First-principles data

Compound & Symmetry & Method & Shear modulus [GPa] & Young's modulus of elasticity [GPa] \\
\hline
MnGa2 & P4/mmm & DFT-PBEsol & 73 & 181 \\
tetragonal NaRh$_4$Ge$_6$ & I$\bar{4}$2m, No. 121 & DFT-r2SCAN & 64 & 166 \\
rhombohedral V$_4$Ru$_5$Zn & R$\bar{3}$m, No. 166 & DFT-r2SCAN & 112 & 292 \\
Mg3ZnTe4 & P-43m & r2SCAN+rVV10 & 15 & 40 \\
cubic Mg$_4$Te$_3$S & P$\bar{4}$3m, No. 215 & r2SCAN+rVV10 & 15 & 39 \\
Mn3Al & I4/mmm & DFT-r2SCAN & 71 & 173 \\
tetragonal LaInO & P4/nmm, No. 129 & r2SCAN+rVV10 & 16 & 44 \\
ErPdGa2 & Cmcm & DFT-r2SCAN & 57 & 146 \\
β-bismuth tantalate & - & DFT-r2SCAN & 59 & 147 \\
triclinic AlI$_3$Cl$_6$ & P$\bar{1}$, No. 2 & DFT-r2SCAN & 1 & 4 \\
cubic palladium diantimonide & Pa$\bar{3}$, No. 205 & DFT-r2SCAN & 37 & 98 \\
triclinic Al$_7$RuW$_{12}$O$_{48}$ & P1, No. 1 & DFT-r2SCAN & 40 & 92 \\
Pb2Zr3S8 & C2/m & DFT-r2SCAN & 20 & 52 \\
hexagonal Sc$_{10}$In$_3$Te$_3$ & P$\bar{6}$2m, No. 189 & DFT-r2SCAN & 47 & 116 \\
PuNi3-type YNi$_3$ & - & DFT-r2SCAN & 60 & 157 \\
trigonal Sc$_2$CrF$_9$ & P$\bar{3}$m1, No. 164 & DFT-r2SCAN & 48 & 126 \\
tetragonal Ti$_2$ReIn & P4/mmm, No. 123 & DFT-r2SCAN & 85 & 215 \\
monoclinic CsTl$_3$Bi$_2$ & C2/m, No. 12 & r2SCAN+rVV10 & 7 & 20 \\
tetragonal Ti$_2$NbPd & P4/mmm, No. 123 & DFT-r2SCAN & 53 & 143 \\
orthorhombic HgZn$_3$S$_4$ & Pmn2$_1$, No. 31 & DFT-r2SCAN & 29 & 76 \\
rhombohedral aluminum monosulfide & R3m, No. 160 & r2SCAN+D4 & 21 & 51 \\
monoclinic K$_3$Nb$_2$S$_{11}$ & C2/c, No. 15 & r2SCAN+rVV10 & 9 & 23 \\
tetragonal Ti$_5$Fe$_3$ & P4/mmm, No. 123 & DFT-r2SCAN & 83 & 212 \\
Mn3Si4 & I4/mmm & DFT-r2SCAN & 88 & 234 \\